Compound  System  Theory  Remark  Specific resistance added to the clean boundary's [fΩ m²]  Specific resistance [fΩ m²]  Mean electron reflection probability [%]  Landauer conductance per area [×10¹⁵ S/m²]
Σ7(321)[-111] symmetric tilt GB of CsCl-type RuAl with Mn replacing Ru  with 1.0 solute atoms per square nanometre  PBEsol + Landauer transport  the same calculation in r2SCAN missed its lab check on pure metals' clean boundaries; what a magnetic solute adds depends strongly on the functional; may not be converged  -0.010  1.06  59.2  0.5583
F at the Σ9 (114)[1-10] symmetric tilt grain boundary in fcc Rh  substituting for Rh, 0.82 solute atoms per nm²  LAK + Landauer transport  the same calculation in r2SCAN missed its lab check on pure metals' clean boundaries; may not be converged  0.012  0.411  49.6  1.207